Simulation summary

Compound  Symmetry  Case  Functional  Remark  Result
intermetallic Ti2AlSn  No. 123  Hf_Ti defect, on 1 of 16 sublattice sites  PBEsol  -  substitution energy 0.15 eV
intermetallic Fe3Pt4Cu  No. 123  Cr_Fe defect (site 1 of 2), x_Cr = 16.7%  PBEsol  doubtful  density of states within about 0.4 eV of the Fermi level 0.752 states/eV per atom; spin polarisation near the Fermi level -36.46 %; net spin moment of the cell 14.18 μB; largest spin moment on one atom 2.972 μB
intermetallic TiNb2Mo3  No. 123  Ta_Nb defect, on 1 of 8 sublattice sites  PBEsol  -  density of states within about 0.4 eV of the Fermi level 1.013 states/eV per atom
silver cadmium aluminum oxide AgCd2AlO4  No. 121  (100) surface plane, thickness t = 5.1 Å  HSE12s  -  calculated band gap 2.24 eV
PtSSe3V  No. 8  -  LDA  -  density of states within about 0.4 eV of the Fermi level 0.534 states/eV per atom; spin polarisation near the Fermi level 47.32 %; largest spin moment on one atom 1.013 μB
rubidium rhodium hydride Rb3RhH6  No. 225  (110) surface plane, thickness t = 9.1 Å  HSE06  -  calculated band gap 3.07 eV
niobium tin sulfide NbSn2S6  No. 148  Sn_i^0 defect, 36 atoms/cell  r2SCAN+D3(BJ)  -  density of states within about 0.4 eV of the Fermi level 0.268 states/eV per atom
S3SeTaW  No. 1  -  r2SCAN+D3(BJ)  -  lattice constant a 3.280 Å; lattice constant b 5.692 Å; lattice constant c 12.82 Å
Ag2CsRbTe4Zr  No. 3  -  r2SCAN+rVV10  -  calculated widest gap near the Fermi level 1.567 eV; calculated gap between filled and empty levels 1.567 eV
SiSn  P4322  (001) surface, 5.9 Å film, hydrogen-capped  HSE06  -  distance between the film's outermost nuclei other than H 4.581 Å; shortest distance between two atoms other than H 2.339 Å
TaNbN2  P-3m1  O substituting for N (next to 6 Ta), 4.17% O  r2SCAN  -  density of states within about 0.4 eV of the Fermi level 0.282 states/eV per atom
B2Co2O5  No. 2  N_O defect (site 5 of 5), on 1 of 20 sublattice sites  HSE06  -  lattice constant a 3.189 Å; lattice constant b 6.152 Å; lattice constant c 9.206 Å; mean distance from the doped site to its nearest neighbour 1.420 Å; change in volume per atom -0.343 %
rhodium nickel platinum germanide Rh4Ni3PtGe4  No. 215  -  PET-OMat-S (machine-learned potential)  -  shear modulus (Hill average) 54.22 GPa; Young's modulus (Hill average) 146.1 GPa; highest zone-centre vibration of the computed cell 281.4 cm⁻¹; energy of mixing from RhPtGe and RhNiGe in the F-43m structure 9.283 meV/atom; Poisson's ratio (Hill average) 0.348; longitudinal speed of sound in a polycrystal 4.870 km/s
Br2CdCl4RbSb  No. 5  -  optPBE-vdW  -  volume 34.2 Å³ per atom
BrCl3O2Os2  No. 5  -  r2SCAN+D3(BJ)  -  energy of mixing from OsOCl2 and OsOBr2 in the Immm structure 2.122 meV/atom
barium copper nitride BaCuN  No. 2  H_i^0 defect, 36 atoms/cell  HSE06  -  calculated widest gap near the Fermi level 0.531 eV; calculated gap between filled and empty levels 0.000 eV
intermetallic Y2PdAu3Ga4  No. 115  v_Ga^0 defect (site 3 of 3), 30-atom host supercell, chemical potentials taken from the elemental phases  PET-MAD-S 1.6 (machine-learned potential)  -  defect formation energy 1.61 eV
calcium copper oxide CaCu2O3  No. 59  La_Ca defect, on 1 of 8 sublattice sites  PBEsol  -  density of states within about 0.4 eV of the Fermi level 0.312 states/eV per atom
BeCdSSe  No. 156  -  HSE06  -  calculated smallest direct gap 2.045 eV; hole mass (harmonic mean over directions) 0.444 m_e
intermetallic LaIrAl2  No. 63  (001) surface plane, thickness t = 11.0 Å  PBEsol  -  density of states within about 0.2 eV of the Fermi level 0.591 states/eV per atom
intermetallic NbPdZn2  No. 123  -  r2SCAN  -  density of states within about 0.2 eV of the Fermi level 0.420 states/eV per atom; mean Fermi velocity 5.686 10⁵ m/s
V2RhC  R3m  (11-20) surface, 5.7 Å film  r2SCAN  -  mean distance to the nearest neighbour 2.073 Å; distance between the film's outermost nuclei 4.477 Å; shortest distance between two atoms 1.938 Å
Ni3GeSi  P-6m2  -  r2SCAN  -  energy of formation -0.36 eV per atom
nickel cobalt oxide NiCo2O4  No. 141  Au_Ni defect, on 1 of 4 sublattice sites  BEEF-vdW  -  density of states within about 0.4 eV of the Fermi level 0.550 states/eV per atom; spin polarisation near the Fermi level -54.71 %; net spin moment of the cell 6.997 μB; largest spin moment on one atom 1.373 μB